Calculated properties

Formula  Space group  Method  Remark  Mixing energy relative to CdHg₂Se₃ and CdHg₂S₃ in the Cc structure [meV/atom]
Cd₂Hg₄S₃Se₃  #1  BLYP+D3  doubtful: it includes the strain energy of another functional's geometry  2.478